Measurements on AgF2 (Pbca) find a formation enthalpy of -354 kJ/mol (298.15 K). With vdW-DF-cx, we obtain for silver(II) fluoride (AgF$_2$) in I4/mcm, #140 a formation energy of -1.16 eV atom⁻¹.
In the lab, PbTiO3 (tetragonal, P4mm) shows a formation enthalpy of -1145.2 kJ/mol (298 K). With r2SCAN meta-GGA, we obtain for PbTiO3 in P21/m (remark: doubtful: it includes the strain energy of another functional's geometry) a formation energy of -2.46 eV atom⁻¹.
With rVV10, we obtain for a 2D sheet of CuC$_3$NH$_4$I in P-1, #2 (1 layer) a formation energy of -0.16 eV atom⁻¹.
Calculations on YGa5Al in P4/mmm with GGA-PBEsol yield a formation energy of -0.27 eV atom⁻¹.
Calculations on Ni2CuIn in I-4m2 with r2SCAN meta-GGA yield a formation energy of -0.01 eV atom⁻¹.
With MACE-MPA-0 (machine-learned potential), we obtain for Pt$_5$Ni$_4$ in C2/m, #12 a formation energy of -0.07 eV atom⁻¹.
Calculations on a sheet of Hf3PtS4Te4 in P2/m (1 layer) with r2SCAN+D3(BJ) yield a formation energy of -0.95 eV atom⁻¹.
Calculations on Hg2Zn4SSe5 in Cm with PET-OMAD-S (machine-learned potential) yield a formation energy of -0.51 eV atom⁻¹.
With GGA-PBEsol, we obtain for SrBaCdPbTe4 in P-1 a formation energy of -0.95 eV atom⁻¹.
With AM05, we obtain for ordered Mg$_{0.5}$Hg$_{0.5}$S in Pna2$_1$, #33 (remark: doubtful: it includes the strain energy of another functional's geometry) a formation energy of -0.79 eV atom⁻¹.
Calculations on MgTiTa in P4/nmm, #129 with MS0 (remark: doubtful: it includes the strain energy of another functional's geometry) yield a formation energy of 0.07 eV atom⁻¹.
With GGA-PBEsol, we obtain for LaRhGe in I41md a formation energy of -0.87 eV atom⁻¹.
Calculations on ordered BaSe$_{0.5}$Te$_{0.5}$ in Pmmn, #59 with GGA-PBEsol yield a formation energy of -1.92 eV atom⁻¹.
Calculations on Ca$_4$Pd$_4$As$_3$P in Fmm2, #42 with SOGGA (remark: doubtful: it includes the strain energy of another functional's geometry) yield a formation energy of -0.94 eV atom⁻¹.
Calculations on Ta$_6$CrRu in I4/mmm, #139 with GGA-PBEsol yield a formation energy of -0.14 eV atom⁻¹.
Calculations on La3AuZn2 in P4/mmm with r2SCAN meta-GGA yield a formation energy of -0.51 eV atom⁻¹.
Calculations on HfTiW2As4 in Cm with PET-OMAD-S (machine-learned potential) yield a formation energy of -0.47 eV atom⁻¹.
With DFT-LDA, we obtain for Rb2CaZn2SeS3 in Cm a formation energy of -1.35 eV atom⁻¹.
With SevenNet-0 (machine-learned potential), we obtain for Sc$_6$Ru$_5$Ge in Immm, #71 a formation energy of -0.62 eV atom⁻¹.
Calculations on TaNb$_3$AsP$_3$ in C2, #5 with PET-OMat-S (machine-learned potential) yield a formation energy of -0.87 eV atom⁻¹.
Calculations on ScHf$_2$Al$_3$ in Imma, #74 with OFR2 (remark: doubtful: it includes the strain energy of another functional's geometry) yield a formation energy of -0.39 eV atom⁻¹.
With r2SCAN+rVV10, we obtain for NaBa$_4$Ta$_3$O$_{12}$ in Im-3m, #229 a formation energy of -3.24 eV atom⁻¹.
Calculations on Mg$_5$Rh$_6$Cu in Immm, #71 with PET-MAD-S 1.6 (machine-learned potential) yield a formation energy of -0.38 eV atom⁻¹.
In experiments on Ni3P (I-4), the formation enthalpy is -50.2 kcal/mol (298 K). With HSE06 hybrid DFT, we obtain for trinickel phosphide (Ni$_3$P) in Cmcm, #63 (remark: doubtful: it includes the strain energy of another functional's geometry) a formation energy of -0.46 eV atom⁻¹.